Crystal  System  Theory  Remark  Result
amorphous Si3N4 with 4.3 NH2 and 4.3 NH per nm²  reaction [C2H3O2]* + RuCpEt(CO)2 → [C2H3O2]Ru(C5H5)Et(CO)* + CO (RuCpEt(CO)2 = dicarbonyl(cyclopentadienyl)(ethyl)ruthenium) at a full inhibitor layer of acetic acid (bound by AcOH + NH2* → C2H3O2* + NH3; 4.3 per nm²), less one molecule per cell,, 1.16 nm² cell  optB88-vdW//r²SCAN+rVV10  not checked against measurements; an unconfirmed saddle; its edge-sharing tetrahedra may be unusually reactive; one patch of a glass that a learned potential made; the slab has a lower form  transition-state energy relative to the separated reactants 1.49 eV; Ea from the adsorbed state 2.52 eV
bare ruthenium(0001)  reaction Ti(NMe2)4 → Ti(NMe2)3* + NMe2* (Ti(NMe2)4 = tetrakis(dimethylamido)titanium) at a full inhibitor layer of butanethiol (bound by BuSH → C4H9S* + ½ H2; 5.7 per nm²), less one molecule per cell,, surface cell area 1.57 nm²  optB88-vdW//r²SCAN+rVV10  not checked against measurements; from a constrained structure, not a true saddle  transition-state energy relative to the separated reactants 4.14 eV; Ea from the adsorbed state 5.01 eV; change in transition-state energy due to the inhibitor (inhibited − uninhibited, most favorable site on each) 6.43 eV